1. Sn5S7Se3 (Cm): PBE+D3(BJ) ΔH_f -0.48 eV per atom